| Formula | Symmetry | Case | Theory | Result |
|---|---|---|---|---|
| Hf2VZn | No. 123 | (1 1 0)-oriented surface, 16.2 Å thin film | PET-OMat-S (machine-learned potential) | surface energy 1.7 J/m2 |
| Co8Fe5RuNi2 | No. 42 | - | SevenNet-l3i5 (machine-learned potential) | formation energy 0.0 eV/atom |